Computed values

Co₂AgCu(010) (space group Cm, #8), t_film = 7.7 Å; vdW-DF-cx; E_vac − EF: 4.19 eV
BiSbTe3 (space group Cm), sheet, 1 layer; SevenNet-0+D3(BJ) (machine-learned potential); enthalpy of formation: -0.11 eV/atom
NaInF4 (space group R-3m); DFT (LDA) (remark: doubtful: it includes the strain energy of another functional's geometry); enthalpy of formation: -2.76 eV/atom
NaAgSe (space group P4/nmm), neutral Ag vacancy, 24-atom cell, from the pure elements; DFT-r2SCAN; formation enthalpy: 0.83 eV
RuNiSi₄(100) (space group C2/m, #12), t_film = 18.8 Å; DFT-PBE; surface energy: 1.18 J/m²
VCo₄Ni₃Si₄ (space group Pm, #6); DFT-PBEsol; N(E) within ~0.4 eV of EF: 0.816 states/eV per atom
Hf₃TaSSe₇, 2D slab; revPBE (remark: doubtful); N(E) within ~0.4 eV of EF: 0.305 states/eV per atom
Fe2CoNi (space group P4/mmm), (110) surface, 8.1 Å film; BLYP (remark: doubtful: the cells may differ in a second way, such as a distortion that only some of them made, so their differences needn't come from the stated change); N(E) within ~0.2 eV of EF: 0.788 states/eV per atom; DOS spin polarization near EF: -61.37 %
Mg₅ZnO₆, (100) surface slab, thickness ≈ 13 Å, Sn substituted for the outermost Mg; WC; electron affinity: 3.09 eV
TiVO₄(100) (space group Cmmm, #65), t_film = 12.8 Å; SevenNet-l3i5 (machine-learned potential); surface energy: 0.39 J/m²
rutile tin dioxide(001) (space group P4₂/mnm, #136), t_film = 8.0 Å; DFT-r2SCAN; electron affinity: 5.72 eV; vs experimental value: SnO2 (P42/mnm): electron affinity = 4.8 eV
protactinium nitride (space group Fm3̄m, #225), neutral hydrogen interstitial defect, protactinium-rich, 32 atoms/cell; DFT-PBEsol; formation enthalpy: 0.46 eV
MgZnSiO₄ (space group Imma, #74), neutral oxygen vacancy (next to 1 Mg, 1 Si and 2 Zn), 28-atom simulation cell, with respect to the elemental phases; r²SCAN+D4; formation enthalpy: 5.72 eV
HfSnTe₃S (space group Pm, #6), neutral tellurium vacancy (site 3 of 3), 24-atom simulation cell; r²SCAN+D3(BJ); mean outward relaxation of the nearest neighbours around the defect: 0.197 angstrom; maximum host-atom displacement: 0.331 angstrom
ZnGeN2 (space group R-3m), In substituting for Zn, 1 in 7; DFT-r2SCAN; a: 2.991 angstrom; unit cell dimension c: 15.27 angstrom; average bond length at the dopant site (6 nearest neighbors): 2.256 angstrom; ΔV/V (per-atom volumes): 3.462 %
Ti₄HfRuC₂N₄ (space group C2, #5); MACE-MPA-0 (machine-learned potential); mean atomic volume: 10.0 Å³ per atom